r2SCAN+rVV10 gives AuBr4Cs2 (P4/mmm) an average Bader volume of Cs of 38.0 Å3, an average Bader volume of Au of 29.4 Å3 and an average Bader volume of Br of 39.5 Å3.
DFT-r2SCAN predicts that Ga5La12Sn (Immm) has an average Bader volume of La of 31.0 Å3, an average Bader volume of Ga of 31.4 Å3 and an average Bader volume of Sn of 51.5 Å3.
r2SCAN+rVV10 predicts that C8H13NO5S (Cmc21) has an average Bader volume of C of 7.4 Å3, an average Bader volume of H of 5.9 Å3, an average Bader volume of O of 16.5 Å3, an average Bader volume of N of 12.0 Å3 and an average Bader volume of S of 14.3 Å3.
DFT-r2SCAN predicts that Ni10P3Sn5 (P-1) has an average Bader volume of Ni of 11.9 Å3, an average Bader volume of Sn of 19.2 Å3 and an average Bader volume of P of 14.1 Å3.
DFT-r2SCAN predicts that CrSSb (P213) has an average Bader volume of Cr of 11.9 Å3, an average Bader volume of Sb of 26.2 Å3 and an average Bader volume of S of 22.2 Å3.
r2SCAN+rVV10 predicts that LaPSeY (R3m) has an average Bader volume of La of 22.5 Å3, an average Bader volume of Y of 15.7 Å3, an average Bader volume of P of 31.0 Å3 and an average Bader volume of Se of 32.6 Å3.
DFT-r2SCAN predicts that antiperovskite MgCo3C (Pm-3m) has an average Bader volume of Mg of 5.1 Å3, an average Bader volume of Co of 13.3 Å3 and an average Bader volume of C of 8.5 Å3.
DFT-r2SCAN predicts that Cu5Sb2 (Ibam) has an average Bader volume of Cu of 12.5 Å3 and an average Bader volume of Sb of 22.0 Å3.